First-principles data

- amorphous indium gallium oxide with an atomic In:Ga ratio of 1:2, O atom (bonded to 1 In and 2 Ga; 3.58 Å from the defect) at interstitial H (charge -1; as a hydroxyl; nearest metals Ga at 2.5 Å, In at 2.6 Å, Ga at 2.8 Å, In at 2.9 Å and Ga at 2.9 Å): LAK on r²SCAN geometries (remark: such values missed their lab check; a learned potential made the glass; metals trap two of the electrons, and in HSE06 such forms are almost never as stable as charge +1; includes a lasting rearrangement of the glass) ¹⁷O QCC (C_Q) 5.01 MHz
- amorphous In-Ga oxide (In:Ga = 1:5), O atom (bonded to 1 In and 2 Ga; 2.55 Å from the defect) at interstitial H (charge -1; as H on metal; nearest metals Ga at 1.6 Å, In at 2.1 Å, Ga at 3.0 Å, Ga at 3.0 Å and Ga at 3.3 Å): LAK on r²SCAN geometries (remark: such values missed their lab check; a learned potential made the glass; usually not the lowest form at this charge) ¹⁷O QCC (C_Q) 4.70 MHz
- amorphous gallium zinc oxide with an atomic Ga:Zn ratio of 2:1, O atom (bonded to 1 Ga and 3 Zn; 2.47 Å from the defect) at an O vacancy (charge 0; the missing O was bonded to 2 Ga and 1 Zn; nearest metals Zn at 1.6 Å, Ga at 1.7 Å, Ga at 2.4 Å, Ga at 3.1 Å and Ga at 3.2 Å): r²SCAN (remark: such values missed their lab check; a learned potential made the glass) ¹⁷O QCC (C_Q) -3.10 MHz, asymmetry η_Q of the quadrupole coupling tensor 0.38